When the Σ21 (541)[-111] symmetric tilt grain boundary in bcc W is calculated with r²SCAN, the shortest W-W distance is 2.49 Å.